SiH3(NMe2) adsorbed on α-cristobalite SiO2(101) with 4.9 single silanols per nm², intact molecule, surface coverage 0.61 nm^-2 by ωB97M-V//r2SCAN+rVV10 (remark: the same calculation in r2SCAN+rVV10 missed its lab check) → adsorption energy, defined as E(adsorbate/surface) − E(surface) − E(free adsorbate) -0.70 eV
SiCl4 adsorbed on chlorinated α-Al2O3(0001), with 5.1 terminal Cl and 5.1 bridging OH per nm², intact molecule, surface coverage 0.73 nm^-2 by rev-vdW-DF2//r2SCAN+rVV10 (remark: not checked against measurements) → adsorption energy, defined as E(adsorbate/surface) − E(surface) − E(free adsorbate) -0.21 eV
CO adsorbed on the Ru(0001) surface with 9.8 preadsorbed CO per nm², A = 1.02 nm² by r2SCAN+rVV10//rev-vdW-DF2 (remark: the same calculation in rev-vdW-DF2 missed its lab check on clean surfaces) → energy of adsorption (negative = exothermic) -1.84 eV, weakening of adsorption relative to the clean surface (positive if weaker) 0.38 eV
AlMe2(OiPr) adsorbed on hydroxylated monoclinic HfO2(-111), with 2.3 terminal OH, 2.3 bridging OH and 2.3 H2O per nm², intact molecule, surface coverage 0.76 nm^-2 by ωB97M-V//r2SCAN+rVV10 (remark: not checked against measurements; counts from the monomer, though the vapour can be largely dimers) → adsorption energy, defined as E(adsorbate/surface) − E(surface) − E(free adsorbate) -2.39 eV